Computed values

Ru(EtCp)2 adsorbed on bare Rh(111), molecular adsorbate, areal density 1.01 nm⁻²; r²SCAN+rVV10 (remark: this method missed its lab check; partly dissociated, with a bond stretched by over 18%); adsorption energy (negative if bound) -2.17 eV
Hf(OtBu)4 adsorbed on bare Cu2O(111), coverage 0.81 per nm², intact; r²SCAN+rVV10 (remark: not checked against measurements); adsorption energy (negative if bound) -3.54 eV
SiH3Cl adsorbed on Co/Si-terminated CoSi(100); RPBE//rev-vdW-DF2 (remark: the same calculation in rev-vdW-DF2 missed its lab check); adsorption energy (negative if bound) -0.74 eV; formation energy (against SiH4(g), HCl(g) and H2(g)) -1.42 eV
RuCpEt(CO)2 adsorbed on Ru(0001), with a quarter layer of O in hcp hollows (2×2), molecular adsorbate, areal density 0.99 nm⁻²; rev-vdW-DF2 (remark: not checked against measurements; at best metastable, as a reacted form is lower in r2SCAN+rVV10); adsorption energy (negative if bound) -2.34 eV
NH3 on the siloxane-terminated α-quartz SiO2(0001) surface, molecular adsorbate, areal density 0.70 nm⁻²; RPA+rSE@PBEsol//r²SCAN+rVV10 (remark: not checked against measurements); adsorption energy (negative if bound) -0.19 eV
MeOH adsorbed on θ-TaN(0001), with a full layer of NH in the places of the next N, molecular adsorbate, areal density 1.12 nm⁻²; vdW-DF2 (remark: not checked against measurements; an idealized termination); adsorption energy (negative if bound) -0.31 eV
Mo(C6H6)(CO)3 adsorbate on Mo(110); rev-vdW-DF2 (remark: this method missed its lab check); adsorption energy (negative if bound) -5.33 eV; formation energy (against Mo(s), CH4(g), H2O(g) and H2(g)) 6.96 eV
CF3COOH adsorbed on Si0.5Ge0.5(100)-(2×1), with one H on each dimer atom, coverage 0.82 per nm², intact; ωB97M-V//r²SCAN+rVV10 (remark: not checked against measurements; one random arrangement of the alloy; at best metastable, as a reacted form is lower in r2SCAN+rVV10); adsorption energy (negative if bound) -0.41 eV
ZnMe2 adsorbed on bare α-Al2O3(0001), coverage 0.73 per nm², intact; HSE06-D3//r²SCAN+rVV10 (remark: not checked against measurements; at best metastable, as a reacted form is lower in r2SCAN+rVV10); adsorption energy (negative if bound) -0.88 eV
TaCl5 on β-Si3N4(0001) (6.0 F/nm², 6.0 NH/nm²), molecular adsorbate, areal density 0.67 nm⁻²; rev-vdW-DF2//r²SCAN+rVV10 (remark: not checked against measurements); adsorption energy (negative if bound) -0.56 eV
SiF3N(CH3)2 on the Si-terminated IrSi(011) surface (axes b < a < c); rev-vdW-DF2 (remark: this method missed its lab check); adsorption energy (negative if bound) -0.98 eV; formation energy (against CH4(g), NH3(g), SiH4(g), HF(g) and H2(g)) -3.55 eV
SiI4/Si(111):H, with each top-layer Si bonded to a single H, molecular adsorbate, areal density 0.87 nm⁻²; ωB97M-V//r²SCAN+rVV10 (remark: not checked against measurements); adsorption energy (negative if bound) -0.54 eV